1. MgSiAsP (I212121): r²SCANh (remark: without LO-TO splitting) highest Γ-point phonon frequency 473 1/cm
2. orthorhombic ZnBe2S3 (Fdd2): DFT (r2SCAN) (remark: without LO-TO splitting) highest Γ-point phonon frequency 606 1/cm